DFT results

GeSSe₅Sn₂ (space group #156), +3.6% [112̄0]/[11̄00] shear strain by r2SCAN+D3(BJ) => min. optical phonon freq. at Γ (imag. as negative) 17.36 cm-1
Cd₃Hg₂S₅ (space group #160), under uniaxial strain of -2% in the [0001] direction by HSE06 => min. optical phonon freq. at Γ (imag. as negative) 23.35 cm-1